Calculated properties

Compound; Symmetry; Case; Functional; Remark; Energy of formation [eV/atom]
Ti₃CN₂; P4/nmm, tetragonal; -; r2SCAN; -; -1.67
Mg3PtPd2; P4/mmm; -; r2SCAN; -; -0.79
IrPTe; Pca2₁, orthorhombic; -; PET-OMAD-S (machine-learned potential); -; -0.53
manganese ruthenium bismuth phosphide (MnRuBiP₃); Pm, monoclinic; -; vdW-DF-cx; doubtful: it includes the strain energy of another functional's geometry; -0.19
MoReS₂Te₂; Cm, monoclinic; -; SOGGA11; doubtful: it includes the strain energy of another functional's geometry; -0.35
calcium magnesium carbide (CaMgC₃); Pmn2₁, orthorhombic; -; LDA; -; 0.09
ordered SnS₀.₅Se₁.₅; P1̄, triclinic; freestanding sheet, 1L nanosheet; SCAN+rVV10; doubtful: it includes the strain energy of another functional's geometry; -0.33
zinc copper chromium selenide (ZnCuCr₄Se₈); F4̄3m, cubic; -; r2SCAN; doubtful: it includes the strain energy of another functional's geometry; -0.77